| Formula | Space group | System | Method | Remark | Result |
|---|---|---|---|---|---|
| Sn2In3RhSc3 | P-62m | - | r2SCAN+SOC | - | calculated band gap E_g 0.00 eV |
| VNb3Te8 | - | Sb_Te (next to 2 Nb and 1 V) in a sheet, 12.5% Sb | HSE06 | not the ground state; doubtful: this k-mesh is coarse for a metal | work function 4.87 eV |
| (100)-oriented In2AuNi2 surface | P4/mbm | 6.9 Å film | PBEsol | doubtful: the k-mesh, or the interpolation on it, may be too coarse | work function 4.27 eV |
| Sn2Cd2As3Sb | C2 | Sn_Sb⁰, 32-atom cell | HSE06 | doubtful: the moment doesn't fit the electron count, so bands are partly filled on this k-mesh | calculated gap between the highest occupied and lowest unoccupied levels 0.000 eV; cell spin magnetic moment 0.500 μB; largest on-site spin moment 0.155 μB |
| Pd2LaBaSb2 | P-3m1 | Pb_Sb, 1 in 8 | r2SCAN | - | a-axis lattice constant 4.647 Å; unit-cell edge length c 8.962 Å; average distance from the dopant site to its 3 nearest neighbors 2.741 Å; atomic volume change ΔΩ/Ω_0 0.084 % |
| BaPtIrGe2 | I-4m2 | - | r2SCAN | - | D(E) averaged from about 0.4 eV below to about 0.4 eV above E_F 0.395 states/eV per atom |
| RhTi3 | Cmcm | - | PBEsol | - | E_f -0.45 eV atom⁻¹ |
| Sn4Ag11Ni | Pmm2 | Bi_Sn (site 1 of 4), 1 in 8 | HSE06 | - | D(E) averaged from about 0.4 eV below to about 0.4 eV above E_F 0.274 states/eV per atom |
| Pt4Ni4Ge5Si3 | Cm | neutral Ge vacancy (site 3 of 4), 32-atom cell, from the pure elements | PET-OMAD-S (machine-learned potential) | - | energy of formation 1.32 eV |
| SnTiS3Se | Pm | - | r2SCAN+D3(BJ) | - | E_f -1.00 eV atom⁻¹ |
| NiK2Cl4 | I4/mmm | - | PBEsol+SOC | - | D(E) averaged from about 0.2 eV below to about 0.2 eV above E_F 0.270 states/eV per atom; largest on-site spin moment 0.696 μB; maximum absolute local orbital moment 0.047 μB |
| Pd6Y2B | R-3m | - | PBEsol | without LO-TO splitting | highest phonon wavenumber at q = 0 (without LO–TO splitting) 541 1/cm |
| InAlGaAs2Sb | P1 | - | PBEsol | doubtful: it relaxed to a cell whose proportions differ from the given one's by over 8% | bulk modulus K 59 GPa |
| BeAg2SnS4 | I-4 | V substituting for Sn, 1 in 4 | HSE06 | doubtful | calculated widest DOS gap near the Fermi level E_F 1.318 eV |
| (001)-oriented Rh2AsSb surface | P21/c | 11.5 Å film | PBEsol | - | surface energy σ 1.60 J m⁻² |
| ScPd7Ga2 | I4/mmm | - | PET-OMAD-S (machine-learned potential) | - | E_f -0.65 eV atom⁻¹ |